At the HSE06-D3(BJ)//r2SCAN+rVV10 level, the reaction SiH4(g) + Cl* → SiH3* + HCl(g) (exchange with a surface group; the two bonds swap partners) at a surface Si atom on Cl-covered Si(111) (1.15 nm² cell) (remark: not checked against measurements) shows a pre-reaction adsorption energy (negative = energetically favorable) of -0.18 eV, an E(separated products) − E(separated reactants) of 0.48 eV, a ΔE (separated reactants → adsorbed products, before desorption) of 0.30 eV and a desorption energy of the gas-phase product of 0.18 eV.
At the r2SCAN+rVV10 level, the etch step (*O)SiF3 + Cl2(g) → *OCl + SiClF3(g) (Cl2 breaking the last Si-O back bond; once the site has reacted with 1 HF) on α-quartz SiO2 (0001), 9.7 F/nm² (1.44 nm² cell) (remark: not checked against measurements) shows an adsorption energy of the reactant in the initial state, negative when bound of -0.24 eV, an E_rxn, isolated reactants to isolated products of 1.51 eV, a reaction energy before product desorption, relative to the separated reactants of 1.25 eV and a product desorption energy of 0.26 eV.
According to rev-vdW-DF2//r2SCAN+rVV10, the etch step (*Ge)GeHF2 + HF(g) → *GeH + GeHF3(g) (HF breaking the last Ge-Ge back bond) on Ge(111), with one H on each top Ge atom (1.25 nm² cell) (remark: not checked against measurements) has an energy of adsorption before reaction (negative = favourable) of -0.34 eV, an E(separated products) − E(separated reactants) of 0.16 eV, an energy of the adsorbed products relative to the separated reactants of -0.03 eV and a desorption energy of the gas-phase product of 0.19 eV.